Calculations on the band of the rock of CH3 bonded to N (the 3rd highest in wavenumber of 4 such; 5 modes per cell) at the reacting site after the step O-SiMe3* + SiH(NMe2)3 → O-SiH(NMe2)2* + SiMe3(NMe2) (earlier: SiMe3(NMe2) binds at O-H and loses NMe2 as HNMe2) on α-cristobalite SiO$_2$(101) slab bearing 4.9 single silanols (≡Si-OH) per square nanometer of surface (1.6 nm² supercell) with r2SCAN+rVV10 (remark: not checked against measurements; the product may have lower forms) yield an infrared intensity per cell for polarization perpendicular to the surface of 120 km/mol.